{"formula": "Al3PSb2", "sg": "P3m1, no. 156", "case": "-0.8% [0001] uniaxial strain", "xc": "r²SCAN", "remark": "without LO-TO splitting", "highest-frequency Γ mode without LO–TO splitting [cm^-1]": 442}
{"formula": "ScZn2", "sg": "P-62m, no. 189", "xc": "BEEF-vdW", "ΔHf [eV atom⁻¹]": -0.33}
{"formula": "Hf2PtS4Se2", "sg": "P3m1, no. 156", "xc": "rVV10", "remark": "without LO-TO splitting", "highest-frequency Γ mode without LO–TO splitting [cm^-1]": 313}
{"formula": "AlB3N4", "sg": "P-43m", "case": "at 8 GPa", "xc": "GFN1-xTB (tight binding)", "calculated min. direct gap [eV]": 5.564}
{"formula": "MgCdHg3S5", "sg": "R3m, no. 160", "xc": "GGA-PBEsol", "volume per atom [Å3/atom]": 24.6}
{"formula": "Eu2CdBi2", "sg": "Cmc21", "xc": "HSE12s", "remark": "doubtful: it relaxed to a cell whose proportions differ from the given one's by over 8%", "volume per atom [Å3/atom]": 35.2}
{"formula": "IrTeBr", "sg": "P3m1, no. 156", "xc": "rev-vdW-DF2", "remark": "without LO-TO splitting", "highest-frequency Γ mode without LO–TO splitting [cm^-1]": 219}
{"formula": "LuAuO2", "sg": "P63/mmc, no. 194", "xc": "MACE-MPA-0 (machine-learned potential)", "C44 [GPa]": 22.13, "νH": 0.354}
{"formula": "Sr2MgCu", "sg": "Cmmm, no. 65", "xc": "r2SCAN+D4", "electronic density of states near the Fermi level (within about 0.4 eV) [states/eV per atom]": 0.811}
{"formula": "Zr5Hg", "sg": "P4/mmm, no. 123", "case": "in the Zr5Zn lattice", "xc": "DFT-LDA", "electronic density of states near the Fermi level (within about 0.2 eV) [states/eV per atom]": 1.002}
{"formula": "CoPd3Si8", "sg": "Cmmm, no. 65", "xc": "optB86b-vdW", "ΔHf [eV atom⁻¹]": -0.25}
{"formula": "Sc4Se3STe2", "sg": "C2", "xc": "r2SCAN+SOC", "volume per atom [Å3/atom]": 26.6}
{"formula": "TaFe2In", "sg": "Fm-3m", "xc": "r2SCAN+rVV10", "calculated min. direct gap [eV]": 0.241}
{"formula": "CrCuTe4", "sg": "P2/m, no. 10", "case": "under biaxial strain of +1.5% in the (100) plane", "xc": "r²SCAN", "frequency of the lowest Γ-point optical mode (negative values denote imaginary frequencies) [cm^-1]": 50.26}
{"formula": "LuHAt2", "sg": "P63/mmc", "xc": "rVV10", "compression modulus [GPa]": 30}
{"formula": "Ca2InGaAs2", "sg": "P4mm, no. 99", "case": "pressure: 3 GPa", "xc": "GGA-PBEsol", "remark": "without LO-TO splitting", "highest-frequency Γ mode without LO–TO splitting [cm^-1]": 252}